Computed values

* Li8SnGeO8 (Amm2, no. 38): r²SCAN volume per atom 10.0 Å³ per atom